crystal  symmetry  case  method  result  measured
BiSc5Te4  Immm  -  r2SCAN+rVV10  calculated bandgap 0.0 eV  -
Zr$_{3}$NiSi$_{3}$ (113)  C2/m  no spin  DFT-r2SCAN  specific surface energy 2.0 J/m^2  -
Ta  I-43m  -  DFT-r2SCAN  calculated bandgap 0.0 eV  Ta (phase not stated): band gap = 0 eV (a metal, no gap)
RbAg(OH)4  C2/m  -  DFT-HSE06  calculated bandgap 3.2 eV  -
BeGeN2  P-4m2  -  DFT-r2SCAN  bulk elastic modulus 215 GPa  -
K2Zn3H8  P4bm  -  DD-r2SCANH with spin-orbit coupling  calculated bandgap 4.7 eV  -
ScAlTeS$_{2}$  C2/m  -  HSE06+D3  calculated E$_{g}$ (direct) 2.88 eV; D$_{calc}$ 3.66 g/cm^3  -
Cs2RbMg3F9  R-3m  -  r2SCAN+rVV10  calculated bandgap 7.8 eV  -